compound; method; remark; common logarithm of the rate constant of the back reaction in s⁻¹ per site, at 300 °C and unit coverages
splitting of surface-bound MoO((CH3)3CN) into surface-bound MoO and (CH3)3CN fragments on the (110) face of molybdenum; harmonic transition-state theory on r²SCAN+rVV10//rev-vdW-DF2; "the same calculation in rev-vdW-DF2 missed its lab check on barriers; no saddle, and the path may rise further"; 10.5